DFT results

PBEsol+SOC gives a (11-20) film of Gd₂O₃ (thickness ≈ 7 Å) a largest spin moment on one atom of 6.734 μB and a largest orbital moment on one atom, in size of 0.023 μB.

HSE12 gives rhombohedral PdNiF₆ (R-3) a largest spin moment on one atom of 1.794 μB.

HSE gives a sheet of CrPO5 (P4/n) (1 layer) a largest spin moment on one atom of 1.174 μB.

DFT-LDA predicts that the (001) monoclinic CsVSe₂ surface (C2/c) (10.6 Å thick film) has a largest spin moment on one atom of 2.253 μB.